Formula & Case & Theory & Remark & Result \\
\hline
Ge(100)-(2×1), with one H on each dimer atom & Cl atom (bonded to Ge of the surface) of the adsorbed product of the step Ge-H* + BCl3 → Ge-Cl* + BHCl2, coverage 0.78 per nm² & HSE06 ΔSCF on r2SCAN+rVV10 geometries & not checked against measurements; the product may have lower forms & Cl 2p3/2 core-level shift (CLS) from the line of Cl bound to B in gas-phase BCl$_{3}$ -3.83 eV \\
clean m-HfO$_{2}$(-111) & Cl atom (in Cl3Ge; bonded to Ge, and to Hf of the surface; one of 2 alike) of reacted GeCl4 (split into Cl3Ge (on Hf and O) and Cl (on Hf)), coverage 0.76 per nm² & r2SCAN ΔSCF on r2SCAN+rVV10 geometries & not checked against measurements; other products may be lower & Cl 2p3/2 core-level shift (CLS) from the line of Cl bound to Ge in gas-phase GeCl$_{4}$ -0.96 eV; ΔBE_initial(Cl 2p3/2) vs. Cl bonded to Ge in GeCl$_{4}$(g) 0.27 eV; core-hole screening part of the Cl 2p3/2 CLS relative to Cl bonded to Ge in an isolated GeCl$_{4}$ molecule -1.23 eV \\
α-quartz SiO$_{2}$(10-10) (vicinal silanol density 7.6 nm⁻²) & Cl atom (bonded to Zr; one of 4 alike) of intact adsorbed ZrCl4, coverage 0.76 per nm² & PBEsol ΔSCF on r2SCAN+rVV10 geometries & not checked against measurements & Cl 2p3/2 core-level shift (CLS) from the line of Cl bound to Zr in gas-phase ZrCl$_{4}$ -1.27 eV \\
hydroxylated anatase TiO2(001), with 4.7 terminal OH per nm² & Cl atom (bonded to Si; accepting an H bond from O) of intact adsorbed SiH2Cl2, coverage 0.78 per nm² & PBEsol ΔSCF on r2SCAN+rVV10 geometries & not checked against measurements; the real surface's full reconstruction is left out; partly dissociated, with a bond stretched by over 18% & Cl 2p3/2 core-level shift (CLS) from the line of Cl bound to Si in gas-phase SiH$_{2}$Cl$_{2}$ -1.16 eV \\
hydroxylated wurtzite ZnO(0001), with 5.6 bridging OH per nm² & Cl atom (bonded to B) of intact adsorbed BCl3, coverage 0.92 per nm² & HSE06 ΔSCF on r2SCAN+rVV10 geometries & not checked against measurements; the slab has an unscreened polarization field; at best metastable, as a reacted form is lower; a bond of the surface opens & Cl 2p3/2 core-level shift (CLS) from the line of Cl bound to B in gas-phase BCl$_{3}$ -4.82 eV \\
pristine NiAl(110) & Cl atom (bonded to Ta) of intact adsorbed TaCl5, coverage 1.08 per nm² & r2SCAN ΔSCF on r2SCAN+rVV10 geometries & not checked against measurements; a charge-transfer final state, so the main line may lie higher & ΔE$_{B}$(Cl 2p3/2) + Φ(adsorbate-free surface), relative to the average over 5 Cl bonded to Ta in gaseous TaCl$_{5}$ -3.49 eV; final-state (screening) part of the Cl 2p3/2 shift (relative to Cl bonded to Ta in gaseous TaCl5, a mean over 5 such atoms, after adding the adsorbate-free surface's work function) -2.14 eV \\
hydroxylated (-111) surface of monoclinic ZrO$_{2}$ with 4.5 bridging OH groups per nm² & Cl atom (bonded to Si, and to Zr of the surface; accepting an H bond from O) of intact adsorbed SiH2Cl2, coverage 0.75 per nm² & r2SCAN ΔSCF on r2SCAN+rVV10 geometries & not checked against measurements; at best metastable, as a reacted form is lower; a bond of the surface opens & Cl 2p3/2 core-level shift (CLS) from the line of Cl bound to Si in gas-phase SiH$_{2}$Cl$_{2}$ -3.35 eV; ΔBE_initial(Cl 2p3/2) vs. Cl bonded to Si in SiH$_{2}$Cl$_{2}$(g) -1.51 eV; core-hole screening part of the Cl 2p3/2 CLS relative to Cl bonded to Si in an isolated SiH$_{2}$Cl$_{2}$ molecule -1.84 eV \\
TiN(111) with NH adsorbed at 100% of the lattice positions that the next N atoms would occupy & Cl atom (in Cl3Si; bonded to Si; accepting 2 H bonds from N; one of 3 alike) of the adsorbed product of the step N-H* + SiCl4 → N-SiCl3* + HCl, coverage 1.08 per nm² & RPBE ΔSCF on r2SCAN+rVV10 geometries & not checked against measurements; an idealized termination; the product may have lower forms & BE(Cl 2p3/2) + Φ(adsorbate-free surface) − BE(Cl 2p3/2, Cl bonded to Si in SiCl$_{4}$ gas) -3.81 eV \\
Si$_{0.5}$Ge$_{0.5}$(100)-(2×1) with the dangling bond of every dimer atom saturated by one Cl & Cl atom (bonded to Si of the surface; Cl-surface Si 2.11 Å) of reacted Cl2 (split into 2 × Cl (on Si)), coverage 0.82 per nm² & r2SCAN ΔSCF on r2SCAN+rVV10 geometries & not checked against measurements; one random arrangement of the alloy; other products may be lower & Cl 2p3/2 binding energy shift relative to Cl bonded to Cl in gas-phase Cl$_{2}$ -3.21 eV; initial-state (IS) contribution to the Cl 2p3/2 core-electron binding energy (CEBE) shift from Cl bound to another Cl atom in gaseous Cl$_{2}$ -0.16 eV; final-state effect on the chlorine 2p3/2 core-level shift from chlorine bonded to another Cl atom in an isolated Cl$_{2}$ molecule -3.05 eV \\
bare (111)-oriented iridium surface & Cl atom (bonded to 3 Ir of the surface) of the adsorbed product of the step MoCl5 → MoCl4* + Cl*, coverage 0.98 per nm² & r2SCAN ΔSCF on r2SCAN+rVV10 geometries & not checked against measurements; the product may have lower forms & BE(Cl 2p3/2) + Φ(adsorbate-free surface) − BE(Cl 2p3/2, Cl bonded to H in HCl gas) -3.17 eV; Cl 2p3/2 BE shift, initial-state part (adsorbate-free surface WF added, reference: Cl bonded to H in gas-phase HCl) 1.63 eV; Cl 2p3/2 BE shift due to final-state effects, referenced to Cl bound to H in HCl vapor (WF of the adsorbate-free surface added to the BE) -4.80 eV \\
hydroxyl-terminated bixbyite Y$_{2}$O$_{3}$(111) with 3.1 bridging OH groups per square nanometer & Cl atom (bonded to 3 Y of the surface) of reacted SiMe3Cl (split into C3H9Si (on O) and Cl (on Y)), coverage 0.52 per nm² & PBEsol ΔSCF on r2SCAN+rVV10 geometries & not checked against measurements; other products may be lower & Cl 2p3/2 binding energy shift relative to Cl bonded to Si in gas-phase trimethylchlorosilane -2.99 eV \\
bare (111)-oriented rhodium surface & Cl atom (bonded to Si) of intact adsorbed SiMeCl3, coverage 1.01 per nm² & PBEsol ΔSCF on r2SCAN+rVV10 geometries & not checked against measurements; at best metastable, as a reacted form is lower; the hole is probably overscreened in this small cell; a charge-transfer final state, so the main line may lie higher & core-level Cl 2p3/2 binding-energy shift (relative to Cl bonded to Si in gaseous SiMeCl3, after adding the adsorbate-free surface's work function) -0.65 eV \\
bare (0001)-oriented cobalt surface & Cl atom (in ClMoO2; bonded to Mo) of the adsorbed product of the step MoO2Cl2 → MoO2Cl* + Cl*, coverage 1.19 per nm² & r2SCAN ΔSCF on r2SCAN+rVV10 geometries & not checked against measurements; the product may have lower forms & BE(Cl 2p3/2) + Φ(adsorbate-free surface) − BE(Cl 2p3/2, Cl bonded to Mo in MoO$_{2}$Cl$_{2}$ gas) -3.13 eV; Cl 2p3/2 BE shift, initial-state part (adsorbate-free surface WF added, reference: Cl bonded to Mo in gas-phase MoO$_{2}$Cl$_{2}$) -0.67 eV; Cl 2p3/2 BE shift due to final-state effects, referenced to Cl bound to Mo in MoO$_{2}$Cl$_{2}$ vapor (WF of the adsorbate-free surface added to the BE) -2.46 eV \\
bare (110)-oriented molybdenum surface & Cl atom (in Cl3Ta; bonded to Ta, and to 2 Mo of the surface) of reacted TaCl5 (split into Cl3Ta (on Mo) and 2 × Cl (on Mo)), coverage 0.89 per nm² & PBEsol ΔSCF on r2SCAN+rVV10 geometries & not checked against measurements; other products may be lower & ΔE$_{B}$(Cl 2p3/2) + Φ(adsorbate-free surface), relative to the average over 5 Cl bonded to Ta in gaseous TaCl$_{5}$ -1.69 eV \\